Simulation summary

Compound; System; Functional; Remark; Dissolution energy at the most favourable site (referenced to the free gas, negative for binding, 5-cell median) [eV]; Energy of solution from the free gas into the most stable site, zero-point energy included (negative if bound, median of 5 simulation cells) [eV]
amorphous SiO2 (low density); one Cl2 molecule; r2SCAN+rVV10; "not checked against measurements; the glass is a bond-switching model"; -0.52; -0.50